Simulation summary

[PBE+D3(BJ)] ZrTe2O8 (P-3m1): highest phonon frequency at q = 0 for the cell used in the calculation = 939.7 cm-1
[optB86b-vdW] Ca3Ag3PAs2 (#143), neutral antisite As on the Ag sublattice, 27-atom simulation cell, with respect to the elemental phases (remark: doubtful: it includes the strain energy of another functional's geometry): energy of formation = 1.53 eV